Computed values

- B1 MgSe, -2% biaxial strain in the (001) plane: DFT (PBEsol) strain-induced change in total energy 8.812 meV atom⁻¹, mean in-plane normal stress in the tension-positive convention -3.271 GPa